Computed values

[PBEsol on HSE06 bands + SOC] In2AlP2As [I-4m2, #119]: electron mobility at 300 K (mean over directions) = 2559 cm²/(V s), electron mobility at 300 K (in the basal plane) = 2768 cm²/(V s), electron mobility at 300 K (along c) = 2141 cm²/(V s), hole mobility at 300 K (mean over directions) = 311.3 cm²/(V s), hole mobility at 300 K (in the basal plane) = 351.3 cm²/(V s), hole mobility at 300 K (along c) = 231.3 cm²/(V s)
[hybrid DFT (HSE06)] La2PdCuGe2 [P-6m2], at 6 GPa: volume = 21.3 Å³/atom
[vdW-DF3-opt2] CsYCdBr6 [P312, #149] (remark: doubtful: it relaxed to a cell whose proportions differ from the given one's by over 8%; without LO-TO splitting): highest zone-center phonon frequency = 201 cm-1
[MACE-MPA-0 (machine-learned potential)] Sr2K2AsPO8 [Amm2, #38]: formation energy = -2.50 eV/atom
[DFT (PBEsol)] MgAu2SiTe4 [I-42m]: formation energy = -0.17 eV/atom
[hybrid DFT (HSE06)] NiCuTe [F-43m, #216], -3% (001) biaxial strain, out-of-plane dimension fixed: density of states within about 0.2 eV of the Fermi level = 0.357 states/eV per atom, mean Fermi velocity = 8.478 10⁵ m/s, energy relative to the unstrained cell = 23.16 meV/atom, mean in-plane stress, positive in tension = -8.218 GPa
[PBEsol+D3(BJ)] MgGeSb2 [I-42d], at 1.5 GPa: volume = 29.8 Å³/atom
[DFT (PBEsol)] Mg2HgSTe2 [Imm2, #44]: lowest optical phonon at the zone centre (negative if imaginary) = 23.99 cm⁻¹
[hybrid DFT (HSE06)] Hf3SiC [Pm-3m, #221]: density of states within about 0.2 eV of the Fermi level = 0.556 states/eV per atom
[DFT (PBEsol)] YSi2NbO8 [I-4m2]: long-wavelength refractive index (mean over directions) = 2.122, birefringence (extraordinary less ordinary index) = 0.089
[SevenNet-0 (machine-learned potential)] WIr2Ni [I4/mmm, #139]: volume = 14.0 Å³/atom
[DFT (PBEsol)] NaScAg2Cl6 [R3], -0.75% biaxial strain in the (0001) plane: lowest optical phonon at the zone centre (negative if imaginary) = 38.03 cm⁻¹, mean electronic relative permittivity = 3.909, long-wavelength refractive index (mean over directions) = 1.977, birefringence (extraordinary less ordinary index) = -0.024
[DFT (PBEsol)] CsO2Cl [C2/c, #15]: hole mass (harmonic mean over directions) = 3.299 m_e
[DFT (PBEsol)] Nb2CoNi5 [C222, #21]: computed band gap = 0.00 eV
[DFT (r2SCAN)] NaCaLuF6 [P3, #143]: volume = 11.8 Å³/atom
[DFT (PBEsol)] BiGaO3 [Cm, #8], at 6 GPa: volume = 12.2 Å³/atom